Computed values

According to r2SCAN-L, Ca3In2O6 in No. 139 (at a pressure of 6 GPa) has a median of the optical transition energies of 7.520 eV.

According to DD-r2SCANH, Xe in No. 194 (remark: doubtful: the result may owe much to the strain of another method's geometry) has a median of the optical transition energies of 14.07 eV.

According to HSE06+BSE, Zr2HfS2Se4 in No. 156 has a median of the optical transition energies of 3.059 eV.

At the PBEsol level, Zn2LuSbO6 in No. 12 shows a median of the optical transition energies of 8.161 eV.

According to HSEsol, beta-SnS in Cmcm (+1.6% uniaxial strain along [010], other dimensions held) has a median of the optical transition energies of 3.066 eV.

According to HSE06+BSE, SnCd3S4 in No. 6 has a median of the optical transition energies of 4.519 eV.

According to r2SCAN, NaCd2InS4 in No. 8 (lattice parameters set to AgCd2InS4 values) has a median of the optical transition energies of 6.383 eV.

According to HLE17, SrZrTeO6 in No. 149 (at a pressure of 3 GPa) has a median of the optical transition energies of 9.701 eV.

According to PBEsol, ordered Al0.5Ga0.5P0.75As0.25 in No. 156 has a median of the optical transition energies of 4.362 eV.

According to PBEsol, MgTiCl6 in No. 148 has a median of the optical transition energies of 4.689 eV.

At the DSH level, SiSe2 in No. 72 (at a pressure of 6 GPa) shows a median of the optical transition energies of 7.075 eV.

At the PBEsol level, LaBiO2Te in P21/m shows a median of the optical transition energies of 4.007 eV.

According to mBJ, MoS2 in P-6m2 has a median of the optical transition energies of 4.130 eV.

According to PBEsol, FrK2AgAu2Bi2 in C2/m has a median of the optical transition energies of 2.318 eV.

At the SCAN+rVV10 level, ordered Cs0.25Rb0.25K0.5Cl in No. 10 shows a median of the optical transition energies of 11.21 eV.

According to r2SCAN, ordered In0.25Al0.75As0.75P0.25 in No. 38 ([100], [001] shear strain component = +3%) has a median of the optical transition energies of 4.716 eV, an energy relative to the unstrained structure of 3.502 meV atom⁻¹ and a shear stress τ of 1.589 GPa.